* a-InGaZnO4 (cooling rate 3 K/ps), In atom (bonded to 5 O; 3.70 Å from the defect) at interstitial H (charge -1; as a hydroxyl; nearest metals Ga at 2.4 Å, In at 2.5 Å, Zn at 2.6 Å, In at 2.6 Å and Ga at 3.5 Å): r2SCAN (remark: not checked against measurements; a learned potential made the glass; metals trap two of the electrons, and in HSE06 such forms are almost never as stable as charge +1; includes a lasting rearrangement of the glass; without the cell's charged background, about 0.2 eV higher per unit of positive charge; with the core hole its sign may differ) initial-state contribution to the In 1s binding energy shift from the average over In atoms in the defect-free film 0.52 eV, initial-state indium 1s core-electron binding energy minus that of the same atom without the defect 0.59 eV
* amorphous In2O3, In atom (bonded to 4 O; 2.65 Å from the defect) at an O vacancy (charge 0; the missing O was bonded to 3 In; nearest metals In at 1.7 Å, In at 2.0 Å, In at 2.6 Å, In at 3.8 Å and In at 3.8 Å): r2SCAN (remark: not checked against measurements; a learned potential made the glass; it may ionize in a larger cell; with the core hole its sign may differ) initial-state contribution to the In 1s binding energy shift from the average over In atoms in the defect-free film 0.56 eV, initial-state indium 1s core-electron binding energy minus that of the same atom without the defect 0.43 eV
* amorphous In-Ga-Zn oxide (In:Ga:Zn = 4:1:1), In atom (bonded to 6 O; 3.36 Å from the defect) at interstitial H (charge -1; as a hydroxyl; nearest metals Zn at 2.3 Å, Ga at 2.5 Å, In at 2.5 Å, Zn at 2.7 Å and Ga at 2.8 Å): r2SCAN (remark: not checked against measurements; a learned potential made the glass; it may ionize in a larger cell; metals trap two of the electrons, and in HSE06 such forms are almost never as stable as charge +1; without the cell's charged background, about 0.2 eV higher per unit of positive charge; with the core hole its sign may differ) initial-state contribution to the In 1s binding energy shift from the average over In atoms in the defect-free film 0.02 eV, initial-state indium 1s core-electron binding energy minus that of the same atom without the defect 0.15 eV
* amorphous In-Ga-Zn-O (In:Ga:Zn = 5:1:6), In atom (bonded to 4 O and 1 H; to 4 O without the defect; 1.87 Å from the defect) at an O vacancy holding two H (charge +2; as one H on metal and a hydroxyl; the missing O was bonded to 2 In and 1 Ga; nearest metals Ga at 1.7 Å, In at 2.1 Å, Zn at 3.2 Å, In at 3.3 Å and Zn at 3.4 Å): r2SCAN (remark: not checked against measurements; a learned potential made the glass; without the cell's charged background, about 0.2 eV higher per unit of positive charge; with the core hole its sign may differ) initial-state contribution to the In 1s binding energy shift from the average over In atoms in the defect-free film 0.56 eV, initial-state indium 1s core-electron binding energy minus that of the same atom without the defect 0.58 eV